Computed values

| compound | symmetry | system | method | result |
|---|---|---|---|---|
| In₂GaAlSiTe₄ | P1, no. 1 | - | AMSET without the carriers' screening of phonons (r2SCAN's bands fitted to HSE06's, with spin-orbit coupling) | n-type Seebeck coefficient S (10¹⁹ cm⁻³, 600 K, AMSET) -438 μV/K; electron POP scattering rate at 600 K (undoped crystal) 66.4 per ps; fraction of electron scattering due to polar phonons in the pure crystal at 600 K 83 %; electron conductivity σn at 600 K (10¹⁹ electrons/cm³, AMSET) 71 S/cm |
| Ag₂MgSiTe₄ | I4̄2m, no. 121 | temperature: 600, bands: hse06, carriers: electrons, doping: 19 | AMSET without the carriers' screening of phonons (r2SCAN's bands fitted to HSE06's, with spin-orbit coupling) | n-type Seebeck coefficient S (10¹⁹ cm⁻³, 600 K, AMSET) -241 μV/K; AMSET-calculated power factor (PF) at 600 K, maximised over electron concentration 8.6 μW/(cm K²); AMSET-calculated best-axis power factor (PF) at 600 K, maximized over electron concentration 10.9 μW/(cm K²); best-to-worst-axis S²σ ratio at 600 K from AMSET, at the electron concentration that maximizes the best-axis S²σ 2.6; ZT at optimal n-type doping (T = 600 K, assumed κL) 0.38 |